Computed values

Compound & Symmetry & Case & Functional & Lowest optical phonon at the zone centre (negative if imaginary) [cm⁻¹] \\
\hline
CdCuOS & P4/nmm & +1.5% biaxial strain in the (100) plane, other dimensions held & SevenNet-0 (machine-learned potential) & 37.49 \\